formula & system & functional & remark & result \\
\hline
(101) face of alpha-cristobalite SiO$_2$ carrying 4.9 hydroxyls per square nanometre as single silanols & O atom (in C5H5FeO3; bonded to O and C; one of 2 alike) of the adsorbed product of the step O-Fe(C5H5)* + O3 → O-Fe(C5H5O3)* (earlier: FeCp2 binds at O-H and loses Cp as CpH), θ = 0.61 nm⁻² & r²SCAN ΔSCF on r²SCAN+rVV10 geometries & its lab check passed, but had no case like this; the product may have lower forms; less sure, as electrons probably drifted into a level that the hole pulls down & binding energy E$_b$ of the oxygen 1s level with respect to the vacuum level of the surface without adsorbates (calibrated to one measured line) 539.05 eV; O 1s CLS relative to the substrate component 1.07 eV; final-state component of the O 1s CLS (referenced to the substrate line) -0.53 eV \\
hydroxylated monoclinic HfO2(-111), with 2.3 terminal OH, 2.3 bridging OH and 2.3 H2O per nm² & surface O atom (bonded to H and Hf, and to Al of the adsorbate; level with the adsorbate-free surface's top heavy atom) beside the adsorbed product of the step O-H* + AlMe2(OiPr) → O-AlMe(OiPr)* + CH4, coverage 0.76 per nm² & PBEsol ΔSCF on r²SCAN+rVV10 geometries & its lab check passed, but had no case like this; the product may have lower forms & binding energy E$_b$ of the oxygen 1s level with respect to the vacuum level of the surface without adsorbates (calibrated to one measured line) 537.02 eV; O 1s CLS relative to the substrate component 2.13 eV \\
surface-hydroxylated (0001) α-Al$_2$O$_3$ (areal density of bridging OH = 15.3 nm⁻²) & surface O atom (bonded to 2 Al, and to W of the adsorbate; accepting an H bond from O; level with the adsorbate-free surface's top heavy atom) beside the adsorbed product of the step O-WCl4* + H2O → O-WCl3(OH)* + HCl (earlier: WCl5 binds at O-H and loses Cl as HCl), θ = 0.73 nm⁻² & HSE06 ΔSCF on r²SCAN+rVV10 geometries & its lab check passed, but had no case like this; the product may have lower forms & binding energy E$_b$ of the oxygen 1s level with respect to the vacuum level of the surface without adsorbates (calibrated to one measured line) 534.48 eV; O 1s CLS relative to the substrate component 0.33 eV \\